Simulation summary

The neutral V_O defect (next to 1 Al and 1 Mo) in Sr3Al2MoO9 (No. 164) (45-site supercell) was studied in DFT-r2SCAN, where its net spin magnetisation per cell equals 2 μB.
A neutral Bi-on-Mn antisite in MnBiS2Cl (Pnma) (40-atom cell, from the pure elements) was studied in DFT-PBEsol (remark: not the ground state), where its E_form equals 1.31 eV.